| compound | system | functional | remark | result |
|---|---|---|---|---|
| elementary step WO₂Cl₂* → WOCl₂* + O* on tetragonal WSi₂(112) (Si termination) with CH₃ pre-adsorbed at 4.8 per nm² | simulation cell of 1.24 nm² in the surface plane | rev-vdW-DF2 | the saddle has no imaginary mode on a rigid slab; the surface itself rearranges; the layer rearranges into a higher form than its reference, and a lower one may exist | TS W···O distance (bond cleavage) 2.54 Å; net QTAIM charge on the adsorbate in the transition state -2.48 e; zero-point energy contribution to the forward activation barrier 0.00 eV |
| nitrided SiO₂/4H-SiC(112̄0) | O atom (bonded to 2 Si at 1.64 Å with an angle of 122°; 6.2 Å from the defect's centre; 3.8 Å into the amorphous SiO2 from the interface) at interstitial H (charge +1; 0.1 Å into the amorphous SiO2 from the interface) in a stack | PBEsol ΔSCF on HSE06 geometries | atoms' shifts narrowly missed their lab check; one small model of the interface | O 1s CLS vs. mean BE inside defect-free a-SiO₂ 0.45 eV; O 1s ΔBE (initial-state part, ref. mean BE inside a-SiO₂ without the defect) 0.47 eV; final-state shift ΔEFS(O 1s) vs. the mean line inside a-SiO₂ without the defect -0.02 eV |